Task: estimate the HSE06//r²SCAN+rVV10 result for the reaction 1/2 O2(g) → O(surface) on (11-20) face of 4H-SiC, initially bare, after uptake of 3.7 O per square nanometre (surface area of 1.07 nm² per cell) (remark: r2SCAN+rVV10 missed its lab check on metals; a lower structure may exist; a rebuilt layer, which a real surface needn't reach).
Answer: mean reaction energy between zero coverage and this coverage -3.91 eV and ΔE_r averaged over the coverage interval starting at 0.9 nm⁻² and ending at this coverage -4.35 eV

Task: estimate the RPBE//r²SCAN+rVV10 result for the reaction Cl(g) → Cl(surface) on Cl adsorbed on clean Ir(100), coverage 20.4 nm⁻² (surface area of 1.18 nm² per cell) (remark: r2SCAN+rVV10 missed its lab check; a rebuilt layer, which a real surface needn't reach; r2SCAN+rVV10's magnetism here may be an artefact).
Answer: mean reaction energy between zero coverage and this coverage -1.93 eV

Task: estimate the RPBE//r²SCAN+rVV10 result for the reaction O(surface) + 2 HBr(g) → 2 Br(surface) + H2O(g) on initially bare tetragonal SrTiO3(001), TiO2-ended, after replacing 5.0 O per nm² by 2 Br each (1.21 nm² cell) (remark: not checked against measurements; a rebuilt layer, which a real surface needn't reach).
Answer: mean reaction energy between zero coverage and this coverage -0.84 eV and ΔE_r averaged over the coverage interval starting at 2.5 nm⁻² and ending at this coverage -0.29 eV

Q: What does r²SCAN+rVV10 give for the reaction O(surface) + Br2(g) → 2 Br(surface) + 1/2 O2(g) on initially bare rutile GeO2(110), after replacing 3.7 O per nm² by 2 Br each (1.07 nm² cell) (remark: not checked against measurements; a rebuilt layer, which a real surface needn't reach; sensitive to the slab's thickness; this coverage is unstable against its neighbours, or a lower structure was missed)?
A: The mean reaction energy between zero coverage and this coverage is 0.78 eV.

Task: estimate the HSE06//r²SCAN+rVV10 result for the reaction HF(g) → HF(surface, split or whole) on rearranged amorphous SiO2 surface with free OH at an adsorbed HF coverage of 2.8 nm⁻² (surface area of 1.45 nm² per cell) (remark: not checked against measurements; a rebuilt layer, which a real surface needn't reach; its edge-sharing tetrahedra may be unusually reactive; one patch of a glass that a learned potential made).
Answer: ΔE_r averaged over the coverage interval starting at 1.4 nm⁻² and ending at this coverage -1.01 eV

Task: estimate the r²SCAN+rVV10 result for the reaction OH(surface) + HBr(g) → Br(surface) + H2O(g) on (10-10) surface of GaN, capped with one OH per top-layer Ga and one H per top-layer N, in which 2.0 OH per nm² have been replaced by Br (surface area of 0.99 nm² per cell) (remark: not checked against measurements).
Answer: mean reaction energy between zero coverage and this coverage -0.66 eV and ΔE_r averaged over the coverage interval starting at 1.0 nm⁻² and ending at this coverage -0.63 eV

Task: estimate the RPBE//r²SCAN+rVV10 result for the reaction 1/2 F2(g) → F(surface) on initially bare Au(100), after adsorbing 5.9 F per nm² (1.34 nm² cell) (remark: r2SCAN+rVV10 missed its lab check).
Answer: mean reaction energy between zero coverage and this coverage -1.54 eV and ΔE_r averaged over the coverage interval starting at 3.0 nm⁻² and ending at this coverage -1.41 eV

Task: estimate the rev-vdW-DF2//r²SCAN+rVV10 result for the reaction O(g) → O(surface) on Cl-terminated Ge(100)-(2×1) (one Cl on each dimer atom) after adsorption of 0.8 O per nm² (surface area of 1.28 nm² per cell) (remark: r2SCAN+rVV10 missed its lab check on metals; a rebuilt layer, which a real surface needn't reach).
Answer: mean reaction energy between zero coverage and this coverage -5.47 eV

Q: What does RPBE//r²SCAN+rVV10 give for the reaction HF(g) → HF(surface, split or whole) on fluorinated MgO(111), 13.1/nm² bridging F, 4.4/nm² adsorbed HF (surface area of 0.92 nm² per cell) (remark: not checked against measurements; a rebuilt layer, which a real surface needn't reach)?
A: The mean reaction energy between zero coverage and this coverage is -0.99 eV and the ΔE_r averaged over the coverage interval starting at 2.2 nm⁻² and ending at this coverage is -1.92 eV.

Task: estimate the RPBE//r²SCAN+rVV10 result for the reaction OH(surface) + 1/2 F2(g) → F(surface) + 1/2 O2(g) + 1/2 H2(g) on hydroxylated m-ZrO2(001) (7.5 bridging OH nm⁻²) after exchange of 1.9 OH nm⁻² for F (surface area of 1.07 nm² per cell) (remark: not checked against measurements).
Answer: mean reaction energy between zero coverage and this coverage -0.92 eV

Task: estimate the HSE06//r²SCAN+rVV10 result for the reaction O(g) → O(surface) on diamond(100)-(2×1), with one H on each dimer atom, after adsorbing 15.8 O per nm² (surface area of 1.01 nm² per cell) (remark: r2SCAN+rVV10 missed its lab check on metals).
Answer: mean reaction energy between zero coverage and this coverage -4.30 eV

Task: estimate the r²SCAN+rVV10 result for the reaction HF(g) → HF(surface, split or whole) on HF-covered rutile SnO2(110) (3.1 HF/nm², initially bare) (surface area of 1.29 nm² per cell) (remark: not checked against measurements; sensitive to the slab's thickness).
Answer: mean reaction energy between zero coverage and this coverage -2.21 eV and ΔE_r averaged over the coverage interval starting at 2.3 nm⁻² and ending at this coverage -1.98 eV

Task: estimate the r²SCAN+rVV10 result for the reaction H(g) → H(surface) on NbN(100) surface carrying 20.6 adsorbed hydrogen atoms per nm², with no adsorbates beforehand (surface area of 0.78 nm² per cell) (remark: not checked against measurements; a rebuilt layer, which a real surface needn't reach).
Answer: mean reaction energy between zero coverage and this coverage -2.50 eV

Q: What does RPBE//r²SCAN+rVV10 give for the reaction S(g) → S(surface) on ZrN(100) surface carrying 19.1 adsorbed sulfur atoms per nm², with no adsorbates beforehand (surface area of 0.84 nm² per cell) (remark: not checked against measurements; a rebuilt layer, which a real surface needn't reach; the slab may be too thin)?
A: The mean reaction energy between zero coverage and this coverage is -3.27 eV.

Q: What does RPBE//r²SCAN+rVV10 give for the reaction 1/2 N2(g) → N(surface) on initially clean Si(100)-p(2×2) with buckled dimers after adsorption of 10.2 N atoms per nm² (surface area of 1.18 nm² per cell) (remark: r2SCAN+rVV10 missed its lab check on metals; a rebuilt layer, which a real surface needn't reach)?
A: The mean reaction energy between zero coverage and this coverage is -0.97 eV and the ΔE_r averaged over the coverage interval starting at 6.8 nm⁻² and ending at this coverage is -1.24 eV.

Q: What does rev-vdW-DF2//r²SCAN+rVV10 give for the reaction F(g) → F(surface) on initially bare Nb(110), after adsorbing 3.3 F per nm² (0.92 nm² cell) (remark: r2SCAN+rVV10 missed its lab check)?
A: The mean reaction energy between zero coverage and this coverage is -5.95 eV.

Task: estimate the HSE06//r²SCAN+rVV10 result for the reaction OH(surface) + 1/2 Cl2(g) → Cl(surface) + 1/2 O2(g) + 1/2 H2(g) on hydroxylated α-Al2O3(1-102), with 4.1 terminal OH and 4.1 bridging OH per nm², after replacing 8.2 OH per nm² by Cl (surface area of 1.22 nm² per cell) (remark: not checked against measurements; a rebuilt layer, which a real surface needn't reach; the starting surface has a lower form).
Answer: mean reaction energy between zero coverage and this coverage 1.89 eV

Q: What does rev-vdW-DF2//r²SCAN+rVV10 give for the reaction 1/2 S2(g) → S(surface) on S adsorbed on clean Mo(211), coverage 12.4 nm⁻² (surface area of 0.97 nm² per cell) (remark: r2SCAN+rVV10 missed its lab check; a rebuilt layer, which a real surface needn't reach; r2SCAN+rVV10's magnetism here may be an artefact)?
A: The mean reaction energy between zero coverage and this coverage is -2.83 eV and the ΔE_r averaged over the coverage interval starting at 8.3 nm⁻² and ending at this coverage is -1.83 eV.

Q: What does r²SCAN+rVV10 give for the reaction N(surface) + 3 HF(g) → 3 F(surface) + NH3(g) on F-modified AlN(0001) surface (3 F per 4 top Al) after exchanging 2.0 N per nm² for 3 F each (surface area of 1.00 nm² per cell) (remark: not checked against measurements; a rebuilt layer, which a real surface needn't reach; the polar slab has an unscreened field)?
A: The mean reaction energy between zero coverage and this coverage is -4.71 eV and the ΔE_r averaged over the coverage interval starting at 1.0 nm⁻² and ending at this coverage is -4.84 eV.

Task: estimate the RPBE//r²SCAN+rVV10 result for the reaction NH2(surface) + HBr(g) → Br(surface) + NH3(g) on β-Si3N4(10-10) (4.5 NH2/nm², 4.5 NH/nm²) after Br substitution of 3.0 NH2/nm² (surface area of 1.32 nm² per cell) (remark: not checked against measurements).
Answer: mean reaction energy between zero coverage and this coverage -0.07 eV and ΔE_r averaged over the coverage interval starting at 1.5 nm⁻² and ending at this coverage 0.03 eV

Task: estimate the RPBE//r²SCAN+rVV10 result for the reaction 1/2 Br2(g) → Br(surface) on InP(110) surface carrying 16.3 adsorbed bromine atoms per nm², with no adsorbates beforehand (surface area of 1.47 nm² per cell) (remark: r2SCAN+rVV10 missed its lab check on metals; a lower structure may exist; a rebuilt layer, which a real surface needn't reach).
Answer: mean reaction energy between zero coverage and this coverage -0.78 eV and ΔE_r averaged over the coverage interval starting at 12.2 nm⁻² and ending at this coverage -0.25 eV

Q: What does RPBE//r²SCAN+rVV10 give for the reaction O(surface) + H2S(g) → S(surface) + H2O(g) on initially bare rutile TiO2(110), after replacing 3.5 O per nm² by S (surface area of 1.15 nm² per cell) (remark: not checked against measurements; sensitive to the slab's thickness)?
A: The mean reaction energy between zero coverage and this coverage is 0.79 eV and the ΔE_r averaged over the coverage interval starting at 2.6 nm⁻² and ending at this coverage is 0.66 eV.

Q: What does RPBE//r²SCAN+rVV10 give for the reaction O(surface) + Br2(g) → 2 Br(surface) + 1/2 O2(g) on initially bare bixbyite Y2O3(111), after replacing 3.1 O per nm² by 2 Br each (1.94 nm² cell) (remark: not checked against measurements; a rebuilt layer, which a real surface needn't reach)?
A: The mean reaction energy between zero coverage and this coverage is -0.69 eV.

Task: estimate the r²SCAN+rVV10 result for the reaction 1/2 S2(g) → S(surface) on NiSi(010) (Pnma, b < a and b < c) with 3.5 S atoms per nm² adsorbed on the clean surface (surface area of 1.13 nm² per cell) (remark: not checked against measurements; a rebuilt layer, which a real surface needn't reach; the starting surface has a lower form).
Answer: mean reaction energy between zero coverage and this coverage -2.85 eV and ΔE_r averaged over the coverage interval starting at 0.9 nm⁻² and ending at this coverage -2.86 eV